Cu(100) with 3.9×10¹⁴ I/cm² on its terrace, etch step *CuI + *I → CuI2(g) (the Cu is an adatom, and takes I from the terrace), 1.01 nm^2 surface supercell by RPBE//r²SCAN+rVV10 (remark: not checked against measurements; the open-shell product is less sure) -> overall barrier (largest rise from any state to a later one, desorption included) 1.59 eV
Ta at the (10-12)[1-210] symmetric tilt grain boundary in hcp Ru, one solute atom per 0.69 nm² by PBEsol (remark: only its sign in r2SCAN was checked against measurements) -> Rice-Wang change in the work of separation per solute atom (negative if embrittling) (solute at its most stable site on either fracture surface) 0.09 eV
one O solute atom at a top-plane substitutional site of the Ir(211) stepped surface, O displaced from the lattice site after relaxation by rev-vdW-DF2 (remark: this method missed its lab check on pure metals) -> substitution energy (O taken from gaseous H2O minus H2, Ir returned to solid Ir) 0.53 eV, segregation energy (from the like site 4.6 Å deep, negative if this site is favored) -3.62 eV
dissociation step *CH<sub>3</sub>C(CH)CH → *CH<sub>3</sub>CCH + *CH on the (110) facet of IrAl terminated by both Al and Ir by r²SCAN+rVV10//rev-vdW-DF2 (remark: not checked against measurements) -> reaction energy (each species adsorbed separately) -0.11 eV
5-layer stack of WS2 in AbA CaC AbA BaB AcA stacking, stacking sequence read from the bottom up, capital letters denote anions by r²SCAN+rVV10 -> lattice constant (fixed at the lone layer's) 3.173 Å
the gas-phase ion-pair formation e⁻ + SiMe3(dmp) → SiMe2(dmp)⁺ + CH3⁻ + e⁻, dmp: 3-dimethylaminopropyl by ωB97M-V//ωB97X-D3(BJ) (remark: not checked against measurements) -> thermochemical threshold energy at 0 K 7.43 eV
amorphous Si<sub>3</sub>N<sub>4</sub> surface with 4.3 NH<sub>2</sub> nm⁻² and 4.3 NH nm⁻², reaction [C2H3O2]* + WCl5 → Cl* + [C2H3O2]WCl4 at a full inhibitor layer of acetic acid (bound by AcOH + NH2* → C2H3O2* + NH3; 4.3 per nm²), less one molecule per cell,, simulation cell cross-section 1.16 nm² by rev-vdW-DF2//r²SCAN+rVV10 (remark: not checked against measurements; its edge-sharing tetrahedra may be unusually reactive; one patch of a glass that a learned potential made; the slab has a lower form) -> transition-state energy (relative to the separated reactants) 0.79 eV, activation barrier (from the adsorbed state) 1.90 eV, reaction energy (from the separated reactants to the adsorbed products) -0.48 eV, reaction energy (from the separated reactants to the separated products) -0.24 eV
gaseous HfF4(SMe2), name: (dimethyl sulfide)tetrafluorohafnium by B2GP-PLYP-D3(BJ)//ωB97X-D3(BJ) (remark: not checked against measurements) -> vertical ionization energy 10.30 eV, adiabatic ionization energy (the cation is in loosely held pieces) 9.10 eV, adiabatic electron affinity (the anion is in loosely held pieces) 0.72 eV, anion vertical detachment energy (the anion is in loosely held pieces) 4.62 eV
CH<sub>3</sub>NH<sub>2</sub>* → CH<sub>3</sub>NH* + H* on N/Ti-terminated TiN(100) by RPBE//rev-vdW-DF2 (remark: not checked against measurements) -> reaction energy (each species adsorbed separately) 0.68 eV
initially bare rutile TiO2(110), after replacing 2.6 O per nm² by 2 F each, 1.15 nm² cell by RPBE//r²SCAN+rVV10 (remark: sensitive to the slab's thickness) -> shift of the vacuum level from the unmodified surface (against the potential deep in the slab) 0.89 eV
a-InGaZnO<sub>4</sub> at a low density of 4.75 g/cm³, O atom (bonded to 1 In, 1 Ga and 1 Zn at 1.84 to 2.05 Å) (the higher in coupling of 2 such), quenched structure 5, no defects by r²SCAN with semicore states (remark: such values missed their lab check; a learned potential made the glass) -> quadrupole coupling C_Q of ¹⁷O 5.51 MHz
gas-phase ion-pair formation e⁻ + Et2S2 → CH3CH2SS⁻ + C2H5⁺ + e⁻, parent molecule: diethyl disulfide by PBE0-D3(BJ)//ωB97X-D3(BJ) (remark: not checked against measurements) -> thermochemical threshold energy at 0 K 8.93 eV
Li-Ta co-doped wurtzite GaN with 8.33% Li and 8.33% Ta on the cation sites, cell and ions relaxed to zero stress, one Ga<sub>40</sub>Li<sub>4</sub>Ta<sub>4</sub>N<sub>48</sub> SQS cell, single ferroelectric domain by LDA (remark: not checked against measurements) -> elastic constant C11 307 GPa, elastic constant C12 131 GPa, elastic constant C13 96 GPa, elastic constant C33 290 GPa, elastic constant C44 81 GPa
HCOOH adsorbed on the Ni(111) surface by detailed balance with unit sticking on r²SCAN+rVV10//rev-vdW-DF2 (remark: the same calculation in rev-vdW-DF2 missed its lab check on binding energies) -> log10 of the desorption rate constant in s⁻¹ (200 °C) 7.8, log10 of the desorption rate constant in s⁻¹ (300 °C) 9.3, log10 of the desorption rate constant in s⁻¹ (400 °C) 10.2
pseudomorphic Ta overlayer on Pt(111) by r²SCAN+rVV10 (remark: this method missed its lab check on wetting; the slab's magnetism may be an artefact) -> energy per atom to add monolayer 1 from the unstrained bulk metal (negative if it wets) -0.05 eV, energy per atom to add monolayer 2 from the unstrained bulk metal -0.02 eV, energy per atom to add monolayer 3 from the unstrained bulk metal 0.27 eV, change in surface energy from the first monolayer, against the bulk metal -0.11 J/m², binding energy per atom of the first monolayer against free atoms (positive if bound) 8.35 eV, energy per atom to bury the first monolayer under the substrate's top layer -1.46 eV
amorphous In-Ga-Zn oxide (In:Ga:Zn = 2:1:1), Zn atom (bonded to 4 O at 1.93 to 2.02 Å), defect-free, quenched sample 5 by r2SCAN (remark: such values missed their lab check; a learned potential made the glass) -> quadrupole coupling C_Q of ⁶⁷Zn -18.0 MHz, field-gradient asymmetry η 0.39
bare (110)-oriented molybdenum surface, C atom (bonded to 2 O and C, and to Mo of the surface) of intact adsorbed CF3COOH, surface concentration Γ = 0.89 nm⁻² by RPBE ΔSCF on r²SCAN+rVV10 geometries (remark: its lab check passed, but had no case like this) -> core-level C 1s binding energy (from the Fermi level, calibrated to one measured line) 286.61 eV
In-Zn-O in the amorphous phase (In:Zn at. ratio 1:1), O atom (bonded to 1 In and 2 Zn; to 1 In and 3 Zn without the defect; 2.70 Å from the defect) at interstitial H (charge +1; as a hydroxyl; nearest metals Zn at 2.5 Å, Zn at 2.6 Å, Zn at 2.6 Å, Zn at 2.7 Å and Zn at 2.7 Å) by LAK on r²SCAN geometries (remark: such values missed their lab check; a learned potential made the glass; the structure isn't a minimum in HSE06; includes a lasting rearrangement of the glass) -> quadrupole coupling C_Q of ¹⁷O 2.81 MHz
clean (010)-oriented NiSi surface (Pnma convention, b shorter than a and c), surface Si atom (bonded to 4 Ni and Si, and to Cl of the adsorbate; 0.1 Å above the adsorbate-free surface's top heavy atom; one of 3 alike) beside reacted InCl3 (split into In (on Ni) and 3 × Cl (on Si)), surface concentration Γ = 0.89 nm⁻² by PBEsol ΔSCF on r²SCAN+rVV10 geometries (remark: its lab check passed, but had no case like this; the thin slab distorts; the surface is metastable, as it has a lower form; other products may be lower) -> core-level Si 2p3/2 binding energy (from the Fermi level, calibrated to one measured line) 100.09 eV, core-level Si 2p3/2 binding-energy shift (relative to the substrate's own line) 0.33 eV
Be-doped wurtzite Al<sub>0.75</sub>Sc<sub>0.25</sub>N with 6.25% cation substitution and compensating N vacancies on 2.08% of N sites, stress-free, Al<sub>33</sub>Sc<sub>12</sub>Be<sub>3</sub>N<sub>47</sub> SQS supercell, one configuration by PBEsol (remark: the same calculation in r2SCAN+rVV10 missed its lab check) -> electromechanical coupling kt² 16.4 %
LaAlO<sub>3</sub> with the perovskite structure, (111) layer, -2% equibiaxial strain, C2/m monodomain, pc axes a ≤ b ≤ c, constant-strain conditions at 0 K by PBEsol (remark: not checked against measurements) -> mean static permittivity 23.7, static permittivity normal to the film 25.1, static permittivity along a 23.6, static permittivity along b 23.8, static permittivity along c 23.7
Si(110) slab with one H adsorbed on each Si atom of the top layer, reaction Si-H* + SiCl4 → Si-Cl* + SiHCl3, simulation cell cross-section 1.25 nm² by ωB97M-V//r²SCAN+rVV10 (remark: not checked against measurements) -> reaction energy (from the separated reactants to the adsorbed products) -0.43 eV, reaction energy (from the separated reactants to the separated products) -0.08 eV, desorption energy of the gaseous product 0.35 eV
the gas-phase dissociation AlMeBr → AlMe + Br by PBE0-D3(BJ)//ωB97X-D3(BJ) (remark: not checked against measurements) -> bond dissociation energy at 0 K 3.09 eV
otherwise hydrogen-covered (11-20) face of 4H-SiC, loss peak (mostly the Si-H stretch of SiH bonded to three C; the lower in wavenumber of 2 such) in the infrared difference spectrum (after less before, reacting groups only, field normal to the surface, 20 cm-1 line width) of the step SiH4(g) → SiH3* + H* (at two bonded surface atoms (bare Si and bare C)), supercell cross-section 1.1 nm² by r²SCAN+rVV10 (remark: not checked against measurements; the product may have lower forms) -> infrared intensity lost (per cell, as that of one line of the same height) 28 km/mol